{"formula": "Ni2Si3", "sg": "P63/mmc", "xc": "r2SCAN meta-GGA", "a [angstrom]": 3.656, "unit-cell edge length c [angstrom]": 11.07}
{"formula": "AlNbC₂", "sg": "R3̄m", "case": "(112̄0) surface plane, 4.7 Å film", "xc": "WC", "work function φ [eV]": 4.25}
{"formula": "Lu₂Rh₅B₄", "sg": "Fmmm", "xc": "PET-OMAD-S (machine-learned potential)", "E_form [eV/atom]": -0.67}
{"formula": "V4W3Cr", "sg": "P4/mmm", "case": "neutral Cr-on-V antisite (8-fold site), 32-atom cell", "xc": "MS-PBEl", "density of states within about 0.4 eV of the Fermi energy [states/eV per atom]": 0.869}
{"formula": "In₂GaNSb₂", "sg": "P3m1", "case": "(112̄0) surface plane, 10.3 Å film", "xc": "r²SCAN+D3(BJ)+SOC", "electron affinity (EA) [eV]": 4.43}
{"formula": "HfCoSi₃", "sg": "Cmmm", "case": "(100) surface plane, 5.7 Å film", "xc": "r2SCAN meta-GGA", "specific surface energy [J/m2]": 1.97}
{"formula": "AgAuC₂N₂S₂", "sg": "Cc", "xc": "HSE06 hybrid DFT", "E_mix (ref. AgCNS and AuCNS, both C2/c) [meV per atom]": 1.507}
{"formula": "V₇PbAl₄C₄", "sg": "Cm", "case": "far pair", "xc": "HSE06 hybrid DFT", "remark": "doubtful: it includes the strain energy of another functional's geometry", "pair association energy (negative favors association) [eV]": -0.912}
{"formula": "Zr2RuPd", "sg": "P4/mmm", "xc": "r2SCAN meta-GGA", "density of states within about 0.4 eV of the Fermi energy [states/eV per atom]": 0.802}
{"formula": "Ir3CoSi2", "sg": "Pmc21", "xc": "SevenNet-l3i5 (machine-learned potential)", "G_Hill [GPa]": 68.99, "Young's modulus (Voigt–Reuss–Hill average) [GPa]": 189.2, "ν_VRH": 0.371, "longitudinal sound velocity vl (polycrystalline) [km s⁻¹]": 4.809, "transverse elastic wave velocity in the polycrystal [km s⁻¹]": 2.179, "ΘD (elastic) [K]": 309.7}
{"formula": "SrMgPt₂Sn", "sg": "I4̄m2", "xc": "r²SCAN+SOC", "density of states within about 0.4 eV of the Fermi energy [states/eV per atom]": 0.448}
{"formula": "TaPd₂", "sg": "Immm", "case": "Au replacing Pd, 1 in 18", "xc": "HSE12", "density of states within about 0.4 eV of the Fermi energy [states/eV per atom]": 0.418}
{"formula": "BaSr₂InO", "sg": "P4/mmm", "case": "neutral Sr vacancy defect, 30-atom cell", "xc": "r2SCAN meta-GGA", "average outward relaxation of the first-neighbor shell around the defect [angstrom]": 0.128, "maximum displacement of a host atom from its unrelaxed position [angstrom]": 0.298}
{"formula": "WIr", "sg": "P4/mmm", "case": "(110) surface plane, 11.7 Å film", "xc": "r2SCAN meta-GGA", "work function φ [eV]": 4.76}
{"formula": "Cd₃O₂S", "sg": "Cc", "xc": "MACE-MPA-0+D3(BJ) (machine-learned potential)", "wavenumber of the lowest-lying optical phonon at the Brillouin zone centre (negative if imaginary) [cm⁻¹]": 42.13}
{"formula": "CaYSeS", "sg": "R3m", "case": "(11-20) surface, 5.9 Å film", "xc": "TM", "calculated band-gap energy [eV]": 0.00}
{"formula": "MgZn₅SSe₅", "sg": "Cm", "case": "Li replacing Zn (site 1 of 5), 1 in 15", "xc": "HSE06 hybrid DFT", "remark": "doubtful: a missing or small moment may come from starting with too little spin, or none", "calculated largest energy gap near the Fermi level [eV]": 2.593, "calculated energy separation between the highest filled and lowest empty states [eV]": 0.000}
{"formula": "barium metatantalate", "sg": "P4/mmm", "case": "neutral O vacancy defect (2-fold site), 36-atom cell", "xc": "HSE06 hybrid DFT", "remark": "doubtful: the moment doesn't fit the electron count, so bands are partly filled on this k-mesh", "calculated largest energy gap near the Fermi level [eV]": 2.793, "calculated energy separation between the highest filled and lowest empty states [eV]": 0.000, "M_tot per cell [μB]": 1, "largest local spin magnetic moment μ_spin [μB]": 0.076, "experimental value": "undoped BaTa2O6 (orthorhombic): band gap 4.1 eV"}
{"formula": "Cu₂HgGeSe₂Te₂", "sg": "Fmm2", "case": "(110) surface plane, 6.0 Å film", "xc": "r²SCAN+SOC", "remark": "doubtful: it includes the strain energy of another functional's geometry", "specific surface energy [J/m2]": 0.46}
{"formula": "Ti₅Co", "sg": "P6₃/mmc", "case": "neutral Ti vacancy defect (12-fold site), 36-atom cell", "xc": "DFT (PBEsol)", "remark": "doubtful: the average over energy may be far from the value at the Fermi level itself, and can even change the other way", "density of states within about 0.4 eV of the Fermi energy [states/eV per atom]": 1.240}
{"formula": "Sc2TiSnN", "sg": "P4/mmm", "case": "Fe substituting for Sn, 25% Fe", "xc": "r2SCAN meta-GGA", "density of states within about 0.4 eV of the Fermi energy [states/eV per atom]": 0.601}
{"formula": "Ga₂SnI₆", "sg": "R3", "case": "atomically thin sheet, 1 layer", "xc": "HISS", "electron affinity (EA) [eV]": 3.40}
{"formula": "Nb3WSe8", "case": "sheet", "xc": "r2SCAN meta-GGA", "a [angstrom]": 3.440, "b lattice parameter [angstrom]": 11.94, "thickness excluding van der Waals radii [angstrom]": 3.356}
{"formula": "Na2AgAsS4", "sg": "I-4", "case": "neutral As interstitial, 32-atom cell, from the pure elements", "xc": "HSE06 hybrid DFT", "remark": "doubtful: it includes the strain energy of another functional's geometry", "ΔEf [eV]": 1.71}